C16 Zr₂Ni, (101) surface plane, 4.1 Å thick layer by r2SCAN -> work function 3.56 eV
hcp Ru [P6₃/mmc, hexagonal], (101̄0) surface plane, 14.1 Å thick layer by PBE+D2 -> work function 4.80 eV; vs experiment: work function = 4.6 eV (single crystal, (10-10) face, recommended from several methods)
rocksalt SnSb [Fm3̄m, cubic], (110) surface plane, 4.3 Å thick layer by PBE -> work function 4.75 eV
Y, (0001) film, about 11 Å thick by PBE -> work function 3.27 eV
Sc₂VN₃, film, in (101̄0) orientation,, t_film ≈ 8 Å, surface ∥ parent {211}_cubic, outermost Sc → In by PBE -> work function 4.69 eV
Ge [P6₃/mmc, hexagonal], (101̄0) surface plane, 10.3 Å thick layer by PBEsol (remark: doubtful: the cells may differ in a second way, such as a distortion that only some of them made, so their differences needn't come from the stated change) -> work function 4.23 eV; vs experiment: Ge (Fd-3m): work function = 4.8 eV (in vacuum)
D022 NbPd3 [I4/mmm], (100) surface, 7.8 Å film by PBEsol -> work function 4.78 eV
NbMoSe4 [Pmma], sheet, 3 layers by PBE+D3(BJ) -> work function 5.53 eV
δ-WN [P-6m2], (11-20) surface, 5.7 Å film by PBE -> work function 4.48 eV; vs experiment: WN (phase not stated): work function = 5 eV
Ca₂Au₂Pb [P4/mbm, tetragonal], (100) surface plane, 11.9 Å thick layer by r2SCAN -> work function 2.84 eV
La₂Rh₂Cd [P4/mbm, tetragonal], (100) surface plane, 3.8 Å thick layer by PBEsol -> work function 2.75 eV
WSSe [R3m, rhombohedral], 2D form, number of layers: 5 by LDA (remark: doubtful) -> work function 5.80 eV